First-principles data

non-crystalline In$_{2}$O$_{3}$, In atom (bonded to 6 O; 2.97 Å from the defect) at interstitial H (charge -1; as a hydroxyl; nearest metals In at 2.6 Å, In at 2.7 Å, In at 3.0 Å, In at 3.2 Å and In at 3.2 Å) by LAK on r2SCAN geometries (remark: such values missed their lab check, which had only other elements; a learned potential made the glass; it may ionize in a larger cell; metals trap two of the electrons, and in HSE06 such forms are almost never as stable as charge +1; includes a lasting rearrangement of the glass; the sign means little, as η is near 1) -> nuclear quadrupole interaction constant C_Q(¹¹⁵In) 205 MHz
gas-phase dissociative electron attachment e⁻ + TiCpMe2 → TiCpMe + CH3⁻ by CCSD(T)//ωB97X-D3(BJ) (remark: not checked against measurements) -> 0 K thermochemical threshold energy 2.54 eV
ordered Ge$_{0.25}$Si$_{0.75}$ (space group P$\bar{4}$m2), F$_\text{Ge}$ center, atomically ordered alloy by r2SCAN with HSE06 band edges (remark: this method missed its lab check) -> (+/0) defect level above the top of the valence band 0.30 eV, (+/0) defect level below the bottom of the conduction band 0.62 eV
Si(111) covered by 1 ML H (one per top Si atom), etch step H2O2(g) → OH (on its neighbour Si) + OH (on the site's own Si), with the surface's Si-Si (the named bond) parted, which frees SiF3(OH) (the first reaction of H2O2 near the Si-Si back bond of (*Si)SiF3; once the site has reacted with 2 HF), 1.15 nm² supercell by HSE06-D3(BJ)//r2SCAN+rVV10 with a CCSD(T) cluster correction (remark: not checked against measurements) -> adsorption energy of the unreacted molecule (negative = exothermic) -0.26 eV, energy of the product relative to the separated reactants -5.79 eV
the aqueous equilibrium [Cr(H2O)6]³⁺ + C2H6O7P2²⁻ ⇌ [Cr(C2H6O7P2)(H2O)4]⁺ + 2 H2O, ligand, in any protonation state: 1-hydroxyethane-1,1-diphosphonate by PBE0-D3(BJ)/SMD//B3LYP-D4 with no outer waters (remark: the same calculation in ωB97M-V/SMD missed its lab check; the method's mean absolute error on like measurements is 8.8 log units) -> base-10 logarithm of the binding constant K at 25 °C 28.0
layered hexagonal polymorph of GaN (kept unbuckled) containing 8.33% zinc in its cation sublattice and 8.33% oxygen in its anion sublattice, fully relaxed, single Ga$_{44}$Zn$_{4}$N$_{44}$O$_{4}$ SQS by DFT-PBEsol (remark: not checked against measurements) -> relative energy with respect to the wurtzite phase 422.1 meV per formula unit
amorphous SiO$_{2}$ carrying 2.1 O-bound trimethylsilyl groups and 2.1 OH on each square nanometer, etch step (*O)3Si(OH) + H2O(g) → (*O)2Si(OH)2 + *OH (H2O breaking the Si-O back bond), at the Si atom initially coordinated to four O atoms at 1.60, 1.61, 1.62 and 1.65 Å, breaking the 1.65 Å bond, 1.45 nm² supercell by HSE06-D3(BJ)//r2SCAN+rVV10 with a ωB97M-V cluster correction (remark: not checked against measurements; one patch of a glass that a learned potential made; one site of one small amorphous model) -> adsorption energy of the pre-reaction complex (negative if exothermic) -0.48 eV, energy change on forming the product from the separated reactants -0.05 eV
amorphous HfSiO4, one triplet O2 molecule, at one cell's bottleneck, in a ring of 3 Hf, 4 Si and 7 O atoms, centred 1.88 Å from the nearest atom of the undisturbed glass, closest contact O to O 2.37 Å, at the transition state by r2SCAN+rVV10 (remark: a learned potential made the glass; bonds of the glass change; the search can miss sites where the gas takes an electron or reacts; the energy may include a settling of the glass) -> highest harmonic frequency from the guest-only partial Hessian 1610 cm-1, 2nd highest harmonic vibrational wavenumber of the guest in the rigid glass 340 cm-1, 3rd highest guest harmonic frequency in the frozen-host approximation 310 cm-1, 4th highest harmonic eigenfrequency of the guest with the glass immobilised 140 cm-1, 5th highest harmonic eigenfrequency of the guest with the glass immobilised 110 cm-1
clean Cu(100) single-crystal surface, ordered monolayer of the phosphonic acid C12H27O3P (R-PO(OH)2 → RPO3H* + ½ H2, R = dodecyl) by rev-vdW-DF2 (remark: this kind of calculation missed its lab check; at one density or more, a proton has passed between the heads, so the equation gives their average form) -> surface coverage that minimizes the energy per molecule (out of 3.94, 4.51 and 5.26) 4.51 molecules/nm²
amorphous InGaZnO_x (In/Ga/Zn molar ratio 1/1/2), In atom (neighbours O at 2.11, 2.14, 2.16, 2.21, 2.27 and 2.29 Å; nearest metal Zn at 2.85 Å; 3.87 Å from the defect) at interstitial H (charge 0; as H on metal; nearest metals Zn at 1.7 Å, Zn at 2.3 Å, In at 2.7 Å, Ga at 2.7 Å and Zn at 3.0 Å) by LAK on r2SCAN geometries (remark: a learned potential made the glass; this form is never the stable one in HSE06) -> s-like net spin within the atom's PAW radius -0.001 electrons, spin-up minus spin-down p occupancy of the atom's PAW sphere -0.001 electrons, spin-up minus spin-down d occupation in the atom's PAW sphere 0.001 electrons
Si_Ni at the (011) twin boundary of MnP-type NiSi, Ni-site substitution 2.7 Å off the boundary plane, one antisite per 0.66 nm² of boundary by DFT-r2SCAN (remark: not checked against measurements) -> segregation energy from substitutional solution in the NiSi bulk (negative when the solute is bound) -0.20 eV
AlN(10$\bar{1}$0) (clean surface), surface Al atom (bonded to 3 N, and to F of the adsorbate; 0.1 Å above the adsorbate-free surface's top heavy atom; Al-N 1.88 to 1.92 Å, Al-adsorbate F 1.68 Å; one of 2 alike) beside reacted SF6 (split into F3S (on N) and 3 × F (on Al)), adsorbate coverage of 1.08 per nm² by HSE06 ΔSCF on r2SCAN+rVV10 geometries (remark: its lab check passed, but had no case like this; other products may be lower) -> ΔBE(Al 2p3/2) vs. the substrate peak 0.88 eV
TiN (space group Fm-3m), under a constant hydrostatic pressure of 8 GPa, in tension along [100], other stresses relaxed, stress and strain counted from the hydrostatic state by DFT-r2SCAN (remark: past the first instability in r2SCAN) -> stiffness of the softest long-wavelength acoustic mode at a tensile strain of 10% 99.9 GPa, stiffness of the softest long-wavelength acoustic mode at a tensile strain of 12.5% 53.2 GPa
monoclinic HfO2 (space group P21/c), Os on Hf's site, net spin 1 μB at charge -3 and 0 μB at charge -4, in a metastable form at charge -3 by HISS (remark: one charge is never the lowest (negative U); such values missed their lab check) -> energy released on relaxing charge state -3 from the equilibrium geometry of charge state -4 to its own 1.02 eV, dimensionless Huang–Rhys coupling constant S for the defect relaxing in charge state -3 from its charge -4 geometry 26, effective mode energy in charge state -3, one-dimensional -3/-4 configuration coordinate 32 meV, energy released on relaxing charge state -4 from the equilibrium geometry of charge state -3 to its own 1.02 eV, dimensionless Huang–Rhys coupling constant S for the defect relaxing in charge state -4 from its charge -3 geometry 25, effective mode energy in charge state -4, one-dimensional -3/-4 configuration coordinate 34 meV
dinickel silicide (space group Pnma), V$_\text{Ni}$ center, Wyckoff site of multiplicity 4 (.m.), energetically most favorable such form identified by r2SCAN + dilute-defect thermodynamics (remark: this method missed its lab check on diffusion in compounds) -> apparent defect formation energy at 300 °C, stoichiometric composition 0.87 eV, effective formation energy at 300 °C with 0.2 at.% excess Ni 1.16 eV, effective formation energy at 300 °C with 0.2 at.% excess Si 0.00 eV
gaseous ZrClBr2, name: dibromochlorozirconium by ωB97M-V without VV10//ωB97X-D3(BJ) -> permanent electric dipole moment 0.04 D
the gas-phase dissociative ionization e⁻ + ZnCl(NEtMe) → ZnCl⁺ + NEtMe + 2 e⁻ by ωB97M-V//ωB97X-D3(BJ) (remark: not checked against measurements) -> 0 K thermochemical threshold energy 11.75 eV
OH-terminated m-ZrO$_{2}$($\bar{1}$11) (4.5 bridging OH nm⁻²), surface Zr atom (bonded to 6 O, and to S of the adsorbate; 1.6 Å below the adsorbate-free surface's top heavy atom) beside intact adsorbed EtSH, adsorbate coverage of 0.75 per nm² by HSE06 ΔSCF on r2SCAN+rVV10 geometries (remark: its lab check passed, but had no case like this; its calibration, in a metal, may not carry over; at best metastable, as a reacted form is lower; less sure for a transition metal in a compound) -> Zr 3d5/2 binding energy (referenced to the vacuum level of the adsorbate-free surface, calibrated to one measured line) 185.85 eV
amorphous InGaZnO_x (In/Ga/Zn molar ratio 1/2/1), O atom (bonded to 1 In, 1 Ga and 1 Zn; 3.35 Å from the defect) at interstitial H (charge +1; as a hydroxyl; nearest metals Ga at 2.4 Å, Ga at 2.4 Å, Ga at 2.7 Å, Ga at 2.8 Å and Ga at 3.2 Å) by HSE06 on r2SCAN geometries (remark: such values missed their lab check; a learned potential made the glass; includes a lasting rearrangement of the glass) -> C_Q (e²qQ/h) of ¹⁷O 5.92 MHz
4H-SiC (space group P63mc), Co on C's site, 4H polytype, quasi-cubic (k) C site, charge +1, Co relaxed off the site, like an interstitial beside a vacancy, no free-carrier scattering, 1e20 defects/cm³, averaged over directions by PBEsol (partly with r2SCAN force constants) + T-matrix and Boltzmann transport (remark: the same calculation in r2SCAN missed its lab check on dopants that give free carriers; the defect's scattering is probably a little low; from a small supercell, whose images affect the defect strongly; rough, as a distortion around the defect is nearly unstable) -> 200 K lattice thermal conductivity 168 W/m-K, 400 K lattice thermal conductivity 95.6 W/m-K, 600 K lattice thermal conductivity 72.1 W/m-K
glassy Si$_{4}$O$_{5}$N$_{2}$, reaction Si-N + H2O → Si-OH + H-N of one molecule with one Si-N bond, one representative scissile bond of 1.73 Å making angles of 107° and 129° at N, first shells: 2 O and 2 N around the attacked Si, 3 Si around the leaving N by r2SCAN on r2SCAN+rVV10 geometries (remark: barely checked against measurements; a learned potential made the glass; probably about 0.2 eV too low, to judge by coupled cluster on molecules; the attacked bond doesn't fully break) -> reaction barrier measured from the free molecule and the empty glass 1.47 eV
Ru (space group Fm-3m), Se on Ru's site at the intrinsic stacking fault on (111), relative to its site in the bulk by RPBE on rescaled r2SCAN geometries (VASP) (remark: not checked against measurements; the reference site may not be converged) -> E$_{seg}$ (hexagonal stacking, 1.1 Å from the fault midplane) 0.615 eV, site energy at 3.2 Å from the fault center (cubic stacking) 0.214 eV, site energy at 5.4 Å from the fault center (cubic stacking) -0.016 eV
isolated Mo adatom on a pseudomorphic Ru monolayer on Ta(110) by DFT-PBEsol (remark: not checked against measurements; the adatom is metastable, as it's lower once it enters or rearranges the surface; it may sink or react before it hops; the clean slab's structure differs between functionals; the added element's arrangement is assumed) -> E$_{a}$ for hopping along the fast-diffusion direction 0.548 eV
clean a-InGaZnO$_{4}$ slab, C atom (bonded to H, 2 C and Co; one of 5 alike) of intact adsorbed CoCp(CO)2, adsorbate coverage of 0.86 per nm² by HSE06 ΔSCF on r2SCAN+rVV10 geometries (remark: its lab check passed, but had no case like this; one small patch, and a learned potential made the glass; a bond of the surface opens) -> C 1s binding energy (referenced to the vacuum level of the adsorbate-free surface, calibrated to one measured line) 290.97 eV
Ce-doped tetragonal ZrO$_{2}$ (P42/nmc) with 12.5% of the cation sites substituted, film constrained in plane to the (111) net of the polar phase, biaxially strained by 0%, own lowest-energy orientation, alloy modeled by one Zr$_{28}$Ce$_{4}$O$_{64}$ SQS by DFT-PBEsol (remark: the same calculation in r2SCAN+rVV10 missed its lab check) -> mean static k value at fixed strain 49.4, static permittivity normal to the film at fixed strain, with its fourfold axis at about 55° to the film's normal 48.4, smallest principal value of ε$_{r}$^S (static) 22.4, intermediate principal value of the clamped static dielectric tensor 61.3, greatest principal value of the static relative permittivity tensor at zero strain change 64.4
amorphous GaZnO_x (Ga/Zn = 1/2), O atom (bonded to 4 Zn; 3.67 Å from the defect) at interstitial H (charge -1; as a hydroxyl; nearest metals Zn at 2.4 Å, Ga at 2.5 Å, Zn at 2.5 Å, Zn at 2.5 Å and Ga at 3.0 Å) by DFT-r2SCAN (remark: such values missed their lab check; a learned potential made the glass; metals trap two of the electrons, and in HSE06 such forms are almost never as stable as charge +1; the sign means little, as η is near 1) -> C_Q (e²qQ/h) of ¹⁷O -2.49 MHz, electric-field-gradient (EFG) asymmetry η 0.98
polar orthorhombic (Pca21) ZrO2 with Ge on 6.25% of the cation sites and uncompensated vacancies on 3.12% of the O sites, stress-free, one quasi-random Zr30Ge2O62 cell by r2SCAN+rVV10 -> volume/cation 34.10 Å³, average polar anion displacement relative to the fluorite structure 0.236 Å
oxidation of the Si-Si bond in the silicon cluster model SiH$_{2}$(OH)-SiH$_{2}$SiH$_{3}$ by H$_{2}$O$_{2}$ in aqueous solution, 1 M etchant, +3 explicit H2O, multi-step oxidation by B3LYP-D4/C-PCM (remark: this method missed its lab check) -> ΔG at 25 °C from the lower to the upper of the two points defining the ωB97M-V barrier 95.6 kJ/mol
amorphous TiO$_{2}$ with 4.1×10¹⁴ OH/cm², reaction [C5H13O2Si]* + Ru(tmm)(CO)3 → [C5H13O2Si]Ru(tmm)(CO)2* + CO (Ru(tmm)(CO)3 = tricarbonyl(trimethylenemethane)ruthenium) at a full inhibitor layer of trimethoxy(propyl)silane (bound by Si(nPr)(OMe)3 + H* → SiC5H13O2* + CH4O; 2.0 per nm²), surface cell area 1.46 nm² by ωB97M-V//r2SCAN+rVV10 (remark: not checked against measurements; an unconfirmed saddle; one patch of a glass that a learned potential made) -> transition-state energy relative to the separated reactants 0.87 eV, activation energy from the adsorbed state 1.59 eV
regular Si-Si bond near the interface of SiO2 on Si(001) under 1.5% biaxial tension, d = 1.5 Å into Si from interface 1, site coordinated by 1 O and 3 Si atoms by HISS (remark: one site in one model; shallow levels aren't counted) -> stable charge state throughout the Si band gap 0.00 e
amorphous GaZnO_x (Ga/Zn = 5/1), Zn atom (bonded to 4 O at 1.91 to 2.04 Å), quenched sample no. 1, free of defects by r2SCAN with semicore states (remark: such values missed their lab check; a learned potential made the glass) -> ⁶⁷Zn quadrupole coupling C_Q (eQV_zz/h) 17.0 MHz
gallium arsenide, N$_\text{i}$ center, defect charge -1, carrier-phonon scattering not included by PBEsol (partly with r2SCAN force constants) + T-matrix and Boltzmann transport (remark: the same calculation in r2SCAN missed its lab check on dopants that give free carriers; the defect's scattering is probably a little low; from a small supercell, whose images affect the defect strongly; rough, as it relaxed to another structure than r2SCAN's; that move may be an artifact of one k-point; rough, as its distortion may be an artifact of one k-point) -> lattice thermal conductivity at room temperature for a defect concentration of 1 × 10¹⁷ cm⁻³ 35.8 W/m-K, lattice thermal conductivity κ$_{L}$ (300 K, 1e18 defects/cm³) 34.9 W/m-K, lattice heat conductivity for 1 × 10¹⁹ defects per cubic centimeter at room temperature 29.6 W/m-K, κ$_{latt}$(300 K) at a defect concentration of 1×10²⁰ cm⁻³ 17.4 W/m-K, k$_{L}$ (300 K, defect conc. 1e21 cm⁻³) 6.75 W/m-K